## NbO₄Y [No. 115]
DFT (LDA) results
hole mass (harmonic mean over directions): 1.441 m_e